First-principles data

When a vacancy of Te next to a vacancy of Te in zinc-blende CdTe (F-43m) (charge 0) is calculated with DFT-r2SCAN, the Te Bader charge averaged over 2 atoms located 5.1 Å from the center of the defect is -0.60 e, the Te Bader charge averaged over 2 atoms located 5.4 Å from the center of the defect is -0.60 e, the net Bader charge of one cadmium atom located 5.6 Å from the centre of the defect is 0.57 e, the net Bader charge of one tellurium atom located 6.4 Å from the centre of the defect is -0.60 e and the Te Bader charge averaged over 2 atoms located 6.8 Å from the center of the defect is -0.61 e.